formula; symmetry; theory; Eb (hydrogenic donor) [meV]; donor Bohr radius [Å]; ε_static (point-charge screening)
triclinic ZnGa3ON3; P1; r2SCAN meta-GGA; 27.5; 26.0; 10.1
trigonal BaPbIn2Ge8N14; P3; r2SCAN meta-GGA; 1.6; 85.5; 53.7
monoclinic Ca4Ga7AlO16; P21; r2SCAN meta-GGA; 61.46; 10.6; 11.2
rhombohedral GaAlTe2; R3m; r2SCAN+rVV10; 50.0; 15.5; 9.2
zinc-blende GaAs; F-43m; r2SCAN meta-GGA; 3.9; 136.0; 13.6
orthorhombic BaSrSiO4; P212121; r2SCAN meta-GGA; 66.26; 8.6; 13.1
rocksalt GaN; -; DFT-LDA; 1.4; 98.7; 52.3
tetragonal Cs3RbRa4Bi4Te4O24; P-42m; r2SCAN meta-GGA; 5.13; 45.3; 31.2